First-principles data

HfZrCu2Sn4 (P4mm), substitutional scandium on the zirconium site, 1 of 4 replaced | SOGGA | mean density of states in a window of roughly ±0.4 eV centred on EF 0.424 states/eV per atom
Sc2SbSe (Pnma) | HSE06 | mean density of states in a window of roughly ±0.4 eV centred on EF 0.379 states/eV per atom
CaPtGe (P31m) | r2SCAN+SOC | mean density of states in a window of roughly ±0.4 eV centred on EF 0.402 states/eV per atom
Ta2NbRu (Fm-3m) | MVS | mean density of states in a window of roughly ±0.4 eV centred on EF 0.649 states/eV per atom
BaY2S3 (P-3m1) | LDA | mean density of states in a window of roughly ±0.4 eV centred on EF 0.404 states/eV per atom
Ca3Mg2Ag (P4/mmm) | HSE06 | mean density of states in a window of roughly ±0.4 eV centred on EF 0.644 states/eV per atom
U2Fe2Sn (P4/mbm), In substituting for Sn, 25% In | GGA-PBEsol (remark: doubtful: the average over energy may be far from the value at the Fermi level itself, and can even change the other way) | mean density of states in a window of roughly ±0.4 eV centred on EF 1.358 states/eV per atom
D024 ZrPd3 (P63/mmc) | HISS | mean density of states in a window of roughly ±0.4 eV centred on EF 0.142 states/eV per atom
ordered Sn0.5Ge0.125Si0.375 (P1), neutral tin monovacancy (next to 2 Si and 2 Sn), periodic cell with 32 atoms | GGA-PBEsol | mean density of states in a window of roughly ±0.4 eV centred on EF 0.212 states/eV per atom
Ca2CuO3 (Immm), substitutional sodium on the calcium site, 1 of 10 replaced | r2SCAN+SOC | mean density of states in a window of roughly ±0.4 eV centred on EF 0.096 states/eV per atom
CaIrPtSi2 (Cmme), substitutional ruthenium on the iridium site, 1 of 6 replaced | GGA-PBEsol | mean density of states in a window of roughly ±0.4 eV centred on EF 0.385 states/eV per atom
Cs2TaBr6 (Fm-3m) | HSE06 | mean density of states in a window of roughly ±0.4 eV centred on EF 0.767 states/eV per atom
LaScHfPt2 (I-4m2), substitutional zirconium on the hafnium site, 20% Zr-doped | r2SCAN+SOC | mean density of states in a window of roughly ±0.4 eV centred on EF 0.825 states/eV per atom
TbCu4In (F-43m), Zn substituting for Cu, 1 in 16 | HSE06 | mean density of states in a window of roughly ±0.4 eV centred on EF 0.192 states/eV per atom | spin polarization near the Fermi level 44.35 % | total spin magnetic moment of the cell 24.68 μB | maximum spin magnetic moment on a single atom 6.093 μB
Y4Co2Pd (C2/m) | r²SCAN | mean density of states in a window of roughly ±0.4 eV centred on EF 0.559 states/eV per atom
Zr2Ti2VN5 (R-3m), substitutional hafnium on the zirconium site, 1 of 8 replaced | r²SCAN (remark: doubtful: the cells may differ in a second way, such as a distortion that only some of them made, so their differences needn't come from the stated change) | mean density of states in a window of roughly ±0.4 eV centred on EF 0.441 states/eV per atom